First-principles data

| crystal | symmetry | theory | calculated bandgap energy [eV] |
|---|---|---|---|
| Tl2PdF6 | #164 | HSE06 | 3.1 |
| Bi2Th3Te5 | #217 | HSE06 | 0.0 |
| Sr3As4 | #43 | HSE06 | 1.1 |
| K2MoBr2Cl4 | #87 | r2SCAN+U+rVV10 | 1.3 |